Simulation summary

compound, symmetry, case, method, remark, result
tetragonal CoCu3Al, #107, -, SevenNet-0 (machine-learned potential), doubtful: it relaxed to a cell whose proportions differ from the given one's by over 8%, enthalpy of formation 0.0 eV/atom
hexagonal Ba5InAl5, #187, "neutral vacancy on the Ba sublattice (5-fold site), 33-atom supercell", r2SCAN+SOC, -, density of electronic states g(E) within roughly 0.4 eV on either side of the Fermi level 0.654 states/eV per atom
monoclinic Sn2ZrF8, #12, -, r2SCAN-L, -, hole eff. mass (directional harmonic avg.) 1.221 m_0
W3Mo2S6Se4, Cm, "sheet, 1 layer", TASK, -, IP 5.6 eV